FeMnCdPb (P4mm)
functional: SCAN
net magnetic moment μ: 1.70 μB/atom

HfPbPBr, two-dimensional crystal
functional: GGA-PBEsol
ΔHf: -0.67 eV/atom